When orthorhombic Ti2PdSiGe (space group Pmc2_1) is calculated with WC (remark: doubtful: it includes the strain energy of another functional's geometry), the energy of mixing from Ti2PdSi2 and Ti2PdGe2 in the P4/mbm structure is 1.945 meV/atom.